crystal & symmetry & case & method & remark & result \\
\hline
B5SbAs4 & R3m & (11-20) surface, 3.4 Å film & DFT-r2SCAN & - & theoretical band gap E$_g$ 1.41 eV \\
Ba4GeTeIBr & P2/m & - & SG4 & - & bulk modulus B$_0$ 21 GPa \\
Ca$_3$PdGa$_3$Sn$_2$ & P$\bar{6}$2m & - & optB88-vdW & - & DOS within ~0.4 eV of E$_F$ 0.405 states/eV per atom \\
Mn6ZnGeN2 & P4/mmm & neutral N-on-Zn antisite, 40-atom cell & DFT-HSE06 & - & net spin magnetic moment per cell 93.43 μ_B; largest atomic spin magnetic moment 3.852 μ_B \\
Hg3ZnSeTe3 & Pmm2 & - & DFT-PBEsol & - & bulk modulus B$_0$ 46 GPa \\
Sc$_2$Co$_3$Al & R$\bar{3}$m & neutral B in an interstitial position, 24-site supercell, all Δμ = 0 relative to the elemental phases & DFT-r2SCAN & - & formation enthalpy 0.02 eV \\
Bi$_2$S$_2$Se & - & sheet & PBEsol+D3(BJ) & - & CBM depth below vacuum 5.40 eV \\
Zn$_3$CdHg$_6$S$_4$Te$_6$ & Pm & - & Stillinger-Weber (force field) & - & bulk modulus B$_0$ 57 GPa \\
HfMnO$_4$ & P2/c & (010) facet, 15.4 Å thick film & DFT-PBEsol & not the ground state & CBM depth below vacuum 6.16 eV \\
FeCo$_3$Ge & Cmcm & - & DFT-r2SCAN & - & lattice parameter a 4.003 angstrom; unit-cell parameter b 14.27 angstrom; lattice parameter c 4.009 angstrom; density ρ 8.851 g/cc; average nearest-neighbor distance 2.446 angstrom; smallest interatomic separation 2.443 angstrom \\
HfCuGe$_2$ & P4/nmm & (101) facet, 3.5 Å thick film & DFT (LDA) & doubtful: it includes the strain energy of another functional's geometry & surface energy γ 1.71 J m-2 \\
Y$_3$Mn$_3$S$_8$ & R$\bar{3}$m & - & N12 & not the ground state & DOS within ~0.4 eV of E$_F$ 0.267 states/eV per atom; spin polarisation in the vicinity of the Fermi level 29.75 %; largest atomic spin magnetic moment 4.111 μ_B \\
Au$_4$ZnGe & Fddd & (010) facet, 8.9 Å thick film & DFT-HSE06 & - & theoretical band gap E$_g$ 0.00 eV \\
HfPt2S6 & R-3 & sheet, 1 layer & optB88-vdW & - & CBM depth below vacuum 4.74 eV \\
wurtzite ZnS & P63mc & Na substituting for Zn, 1 in 18 & r2SCAN+D3(BJ) & doubtful & net spin magnetic moment per cell 0.248 μ_B; largest atomic spin magnetic moment 0.028 μ_B \\
t-ZrO$_2$ & - & Zn incorporated on the Zr sublattice, substitution level 1/8 & DFT-HSE06 & doubtful: it includes the strain energy of another functional's geometry & ΔE$_{sub}$ 12.04 eV \\